Computed values

Within DFT (r2SCAN), Ba₂ZrSnO₆ in P4/mmm, no. 123 (at 8 GPa) is found to have a volume of 13.9 Å^3/atom. LaYPt₄Sn₄ in P4mm, no. 99 was studied in DFT-PBEsol, where its volume equals 21.9 Å^3/atom.